Calculations on near-interfacial V_O defect containing 2 added H atoms, a-HfO₂ on a-SiO₂ (at a depth of 1.2 Å in amorphous HfO₂ from interface 1) with HSE06 (remark: one site in one model; a nearby site is lower; a lower state of another sort isn't counted; a lower structure may be missing; the passivant doesn't stay bonded at the defect; not checked against measurements) yield a binding energy relative to 2 separated H interstitials 3.8 Å deep in amorphous HfO₂ (positive for binding), with the Fermi level at the a-HfO₂ VBM of -1.09 eV and a binding energy (positive if bound) relative to 2 separate atoms of interstitial H 3.8 Å into the amorphous HfO₂, Fermi level at mid-gap of amorphous HfO₂ of -1.09 eV.